{"compound": "reaction Al(C2H5)(Cp)* → Al(Cp)* + C2H5* on Al-terminated Ni2Al3(10-11)", "method": "optB88-vdW//rev-vdW-DF2", "remark": "this method puts whole depositions too far uphill; an adsorbate's ring lies on the surface, and has nearly left its metal", "energy change of the surface reaction, each species adsorbed on its own [eV]": -0.09}
{"compound": "the reaction SiCl3N(C(CH3)(NCH(CH3)2))(CH(CH3)2)* → SiCl2N(C(CH3)(NCH(CH3)2))(CH(CH3)2)* + Cl* on Ni/Si-terminated NiSi(010) (axes b < a < c)", "method": "r²SCAN+rVV10//rev-vdW-DF2", "remark": "not checked against measurements; a lower, chelated state may have been missed", "energy change of the surface reaction, each species adsorbed on its own [eV]": -1.52}
{"compound": "the reaction CH2OH* → CH2* + OH* on Ir(100)", "method": "RPBE//rev-vdW-DF2", "remark": "not checked against measurements", "energy change of the surface reaction, each species adsorbed on its own [eV]": -0.53}
{"compound": "α-cristobalite SiO2(101) with 4.9 single silanols per nm²", "system": "etch step (*O)SiCl3 + HCl(g) + H2O(g) → *OH + H2O(g) + SiCl4(g) (HCl breaking the last Si-O back bond, with H2O as the proton's relay; once the site has reacted with 2 HCl), 1.63 nm² cell", "method": "r²SCAN+rVV10", "remark": "not checked against measurements", "energy of the separated products relative to the separated reactants [eV]": 0.54, "reaction energy from separated reactants to separated products at the most favorable site found [eV]": 0.45, "reaction energy from separated reactants to adsorbed products [eV]": -0.59, "energy required to desorb both gaseous products [eV]": 1.13}
{"compound": "step in which adsorbed CHCHCHCHCH and adsorbed O react to give adsorbed CHCHCCHCH and adsorbed OH on Rh(100)", "method": "r²SCAN+rVV10//rev-vdW-DF2", "remark": "not checked against measurements", "energy change of the surface reaction, each species adsorbed on its own [eV]": -0.44}
{"compound": "β-Si3N4(0001) with 6.0 OH and 6.0 NH per nm²", "system": "etch step (*N)SiF3 + HF(g) + H2O(g) → *NH + H2O(g) + SiF4(g) (HF breaking the last Si-N back bond, with H2O as the proton's relay; once the site has reacted with 2 HF), 1.50 nm² cell", "method": "HSE06-D3(BJ)//r²SCAN+rVV10 with a CCSD(T) cluster correction", "remark": "not checked against measurements; the reference surface relaxed to a lower form; the surface is metastable, as it has a lower form", "energy of the separated products relative to the separated reactants [eV]": -0.75, "reaction energy from separated reactants to adsorbed products [eV]": -1.57, "energy required to desorb both gaseous products [eV]": 0.82}
{"compound": "reaction Co(tmeda)Cl2* → CoCl2* + tmeda* on Si-terminated CoSi2(111)", "system": "tmeda: tetramethylethylenediamine", "method": "optB88-vdW//rev-vdW-DF2", "remark": "this method puts whole depositions too far uphill", "energy change of the surface reaction, each species adsorbed on its own [eV]": -0.55}
{"compound": "PSG with a cation fraction P/(P + Si) of 1/9 (model Si₃₂P₄O₇₄)", "system": "reaction P=O + H2 → P(H)-OH of one molecule with one P=O bond, representative site with d(P=O) = 1.45 Å, nearest-neighbour O at 1.45, 1.55, 1.58 and 1.58 Å from the attacked P, =O atom bound to 1 P", "method": "PBE0-D3(BJ) on r²SCAN+rVV10 geometries", "remark": "the same calculation in r2SCAN+rVV10 missed its lab check on reaction energies; the glass is a bond-switching model", "reaction energy relative to the gas-phase molecule and the pristine glass (negative = exothermic) [eV]": 0.58}
{"compound": "reaction Hf(NH2)Cp2Cl* → Hf(NH2)Cp2* + Cl* on Hf/N-terminated HfN(100)", "method": "rev-vdW-DF2", "remark": "this method puts whole depositions too far uphill", "energy change of the surface reaction, each species adsorbed on its own [eV]": 0.10}
{"compound": "Ru(0001) surface, no adsorbates or surface termination groups", "system": "reaction F* + SiMe3* → SiMe3F (ligand's removal by a reducing agent's fragment; following SiMe3F → SiMe3* + F*; the grafted Si is bonded to three Ru of the surface), lateral cell area of 1.01 nm²", "method": "r²SCAN+rVV10", "remark": "not checked against measurements", "ΔE_rxn (separated products) [eV]": 0.64}
{"compound": "the reaction Mo(CO)3* → Mo(CO)2* + CO* on Si-terminated Mo5Si3(110)", "method": "r²SCAN+rVV10//rev-vdW-DF2", "remark": "this method puts whole depositions too far uphill", "energy change of the surface reaction, each species adsorbed on its own [eV]": -0.11}
{"compound": "amorphous WO3", "system": "reaction W-O + H2O → W-OH + H-O of one molecule with one W-O bond, at one 1.84 Å bond picked for a low product, with the attacked W bonded to 4 O, and the leaving O to 2 W at an angle of 122° to the bond", "method": "r²SCAN on r²SCAN+rVV10 geometries", "remark": "the same calculation in r2SCAN+rVV10 missed its lab check on reaction energies; a learned potential made the glass; its cells are open ones, with large voids; the search is unsure in glasses with a metal", "reaction energy relative to the gas-phase molecule and the pristine glass (negative = exothermic) [eV]": -1.14}
{"compound": "silicon-rich hydrogenated amorphous silicon nitride (SiN:H) with 13% H (modelled as Si52N56H16)", "system": "reaction Si-H + H2 → Si-H + H2 of one molecule with one Si-H bond, at one 1.49 Å bond picked for a low transition state, with the attacked Si bonded to 1 H, 2 N and 1 Si, and the leaving H to 1 Si", "method": "rev-vdW-DF2 on r²SCAN+rVV10 geometries", "remark": "the same calculation in r2SCAN+rVV10 missed its lab check on reaction energies; the glass is a bond-switching model; an exchange, so it measures only a rearrangement of the glass", "final-state energy relative to the free reactant molecule and pristine glass (by-product in the gas phase, negative if exoergic) [eV]": 0.00}
{"compound": "CHCNH(a) → CCNH(a) + H(a) on the Pt(111) facet", "method": "optB88-vdW//rev-vdW-DF2", "remark": "not checked against measurements", "energy change of the surface reaction, each species adsorbed on its own [eV]": 0.24}
{"compound": "the reaction Mo(cyclo[CCHCHCHCH])* → Mo* + cyclo[CCHCHCHCH]* on Si-terminated hexagonal MoSi2(10-11)", "method": "rev-vdW-DF2", "remark": "this method puts whole depositions too far uphill", "energy change of the surface reaction, each species adsorbed on its own [eV]": 1.56}
{"compound": "the reaction AlH(CH3)2Cl* → AlH(CH3)2* + Cl* on Al/Cu-terminated θ-CuAl2(101)", "method": "RPBE//rev-vdW-DF2", "remark": "this method puts whole depositions too far uphill; a bond is so stretched that an adsorbate may be little more than its pieces", "energy change of the surface reaction, each species adsorbed on its own [eV]": 0.02}
{"compound": "loss of one H atom from adsorbed HCOOH to the Mo(110) surface, leaving COOH* and H*, at a PF₃ precoverage of 3.6 per nm²", "system": "lateral cell area: 1.12 nm²", "method": "rev-vdW-DF2", "remark": "not checked against measurements", "energy change of the surface reaction, each species adsorbed on its own [eV]": -0.45}
{"compound": "4H-SiC(000-1) with single-bilayer steps and hydrogen passivation everywhere but the reaction site", "system": "reaction BH2* → BH* + H* (decomposition of an adsorbed fragment; the group's H moves to a surface Si atom that is two bonds from its site) at two neighbouring atoms of a step's edge (Si-BH2 and bare Si), lateral cell area of 2.62 nm²", "method": "RPBE//r²SCAN+rVV10", "remark": "not checked against measurements", "reaction energy (ΔE_rxn) [eV]": 0.62}
{"compound": "hydroxylated monoclinic ZrO₂(-111), with 4.5 bridging OH per nm²", "system": "reaction O-Zr(NMe2)3* + O → O-Zr(NMe2)2(NMeCH2)* + OH (hydrogen abstraction by a radical; following O-H* + Zr(NMe2)4 → O-Zr(NMe2)3* + HNMe2; the grafted Zr is bonded to two O of the surface), lateral cell size 1.33 nm²", "method": "RPBE//r²SCAN+rVV10", "remark": "not checked against measurements", "energy of the separated products relative to the separated reactants [eV]": -0.89}
{"compound": "reaction CHNH* → HCN* + H* on Al-terminated D023-ZrAl₃(110)", "method": "optB88-vdW//rev-vdW-DF2", "remark": "not checked against measurements", "energy change of the surface reaction, each species adsorbed on its own [eV]": 0.10}
{"compound": "fluorine-terminated germanium (110) with one Ge-F bond per top-layer atom", "system": "etch step (*Ge)(*GeF)2GeF + HCl(g) → (*Ge)(*GeF)GeClF + *GeHF (HCl breaking the Ge-Ge chain bond), 1.36 nm² slab model", "method": "RPBE//r²SCAN+rVV10", "remark": "not checked against measurements; other bonds change too", "E(product) − E(separated reactants) at the best site found [eV]": 1.33}
{"compound": "reaction Al(acac)I* → Al(acac)* + I* on Al-terminated NiAl(100)", "system": "acac: acetylacetonate", "method": "r²SCAN+rVV10//rev-vdW-DF2", "remark": "this method puts whole depositions too far uphill", "energy change of the surface reaction, each species adsorbed on its own [eV]": 0.32}
{"compound": "otherwise clean Si(001)-2×1", "system": "reaction SiHCl2* → SiCl2* + H* (decomposition of an adsorbed fragment; the group's H moves to a surface Si atom that is three or more bonds from its site, and its Si atom bonds to a surface Si atom that is bonded to its site) at neighbouring atoms of two dimers in one row (Si-SiHCl2 and Si-H), 2.36 nm² cell", "method": "RPBE//r²SCAN+rVV10", "remark": "not checked against measurements; the reference surface isn't in its lowest form; the reference surface relaxed to a lower form", "reaction energy (ΔE_rxn) [eV]": -0.81, "reaction energy for forming the product at the most favorable site found [eV]": -0.75}
{"compound": "elementary step HfBr₂* + H* → HfBr* + HBr* on HfSi(210) with Si termination (b < c < a setting)", "method": "RPBE//rev-vdW-DF2", "remark": "this method puts whole depositions too far uphill", "energy change of the surface reaction, each species adsorbed on its own [eV]": 2.37}
{"compound": "otherwise clean Si0.5Ge0.5(001)-2×1, strained to the lattice of Si (−2.0%)", "system": "reaction AlCl2* → AlCl* + Cl* (decomposition of an adsorbed fragment; the group's Cl moves to a surface Si atom that is two bonds from its site, and its Al atom bonds to a surface Si atom that is bonded to its site) at the two atoms of one dimer (Si-AlCl2 and Si-Cl), 2.36 nm² cell", "method": "r²SCAN+rVV10", "remark": "not checked against measurements; one random arrangement of the alloy; the surface rearranged as it relaxed", "reaction energy (ΔE_rxn) [eV]": 0.06, "reaction energy for forming the product at the most favorable site found [eV]": -0.28}